First-principles data

* As$_2$Hg$_3$S$_3$Se$_{10}$Zn$_{12}$ (space group Cm), far configuration: PBEsol computed widest gap near the Fermi level 0.453 eV, computed gap between filled and empty levels 0.000 eV